hybrid DFT (HSE06) predicts that the (100) surface plane of Ag$_{2}$GeTe$_{3}$ (Imm2) (film thickness 8.9 Å) has an ionization energy of 5.38 eV. AM05 gives the (010) surface plane of CuBiO$_{2}$ (copper bismuth oxide) (C2/m) (film thickness 5.4 Å) an ionization energy of 4.31 eV. HISS predicts that the (11$\bar{2}$0) surface plane of MgPbSnSe$_{3}$ (magnesium lead tin selenide) (P3m1) (film thickness 8.3 Å) has an ionization energy of 5.37 eV. HSEsol gives the (11$\bar{2}$0) surface plane of Mg$_{4}$SeTe$_{3}$ (R3m) (film thickness 4.5 Å) an ionization energy of 6.64 eV. HSEsol gives the (11$\bar{2}$0) surface plane of Al$_{2}$PSb (R3m) (film thickness 4.1 Å) an ionization energy of 6.01 eV. r2SCAN+D3(BJ)-ATM gives a freestanding sheet of BiSb$_{3}$Se$_{4}$Te$_{2}$ (Cm) (3L) (remark: doubtful) an ionization energy of 5.46 eV. r2SCAN+rVV10 gives a freestanding sheet of ZrSn$_{2}$PtSe$_{8}$ (zirconium tin platinum selenide) (C2) (2L) an ionization energy of 6.19 eV. DFT (r2SCAN) gives the (110) surface plane of MgHgSe$_{2}$ (magnesium mercury selenide) (I$\bar{4}$2d) (film thickness 6.4 Å) an ionization energy of 5.95 eV. sX-LDA gives the (110) surface of Ba2Ti3Se8 (C2/m) (6.6 Å film) an ionization energy of 5.13 eV. BLYP gives the (010) surface of BeHg5Te6 (Cm) (13.5 Å film) an ionization energy of 4.68 eV. DFT (LDA) gives a freestanding sheet of Pt$_{2}$S$_{3}$Se (C2/m) (1 ML) an ionization energy of 6.26 eV. DFT (PBEsol) predicts that the (010) surface of Cd5SSe2Te2 (Cm) (6.6 Å film) has an ionization energy of 5.48 eV. DFT (r2SCAN) gives the (110) surface of M-YTaO4 (C2/c) (9.5 Å film) an ionization energy of 5.49 eV. hybrid DFT (HSE06) gives the (110) surface plane of Ca$_{3}$FeN$_{3}$ (calcium iron nitride) (Cmcm) (film thickness 12.8 Å) an ionization energy of 2.72 eV. DFT (PBEsol) predicts that the (110) surface of La2YCu3O6 (C2/m) (10.8 Å film) has an ionization energy of 3.87 eV. DFT (LDA) gives the (010) surface plane of AsB$_{4}$P$_{2}$Sb (Cm) (film thickness 8.4 Å) an ionization energy of 5.30 eV. hybrid DFT (HSE06) predicts that the (110) surface plane of SrSnS$_{2}$ (strontium tin sulfide) (P2$_{1}$/m) (film thickness 8.8 Å) has an ionization energy of 3.87 eV. DFT (PBEsol) predicts that a neutral Zr vacancy defect in a sheet of ZrSnS$_{4}$ (zirconium tin sulfide) (periodic cell with 36 atoms) (remark: doubtful) has an ionization energy of 6.31 eV. DFT (r2SCAN) gives the (010) surface plane of AsGa$_{2}$P (P2$_{1}$/m) (film thickness 9.8 Å) an ionization energy of 5.16 eV. sX-LDA predicts that the (010) surface plane of Br$_{2}$H$_{2}$O$_{2}$PbSr (Cm) (film thickness 10.1 Å) has an ionization energy of 6.23 eV. DFT (PBEsol) gives the (010) surface of LuSeO3Cl (Pnma) (10.2 Å film) an ionization energy of 7.30 eV. r2SCAN+D3(BJ)-ATM gives a freestanding sheet of PtSSe$_{3}$Zr (Pm) (2L) (remark: doubtful) an ionization energy of 5.55 eV. DFT (r2SCAN) gives the (100) surface of Sr2ZnPAs (Cmc21) (6.3 Å film) an ionization energy of 3.65 eV. vdW-DF2 gives the (001) surface plane of KZrF$_{5}$ (potassium zirconium fluoride) (Immm) (film thickness 13.7 Å) an ionization energy of 9.80 eV.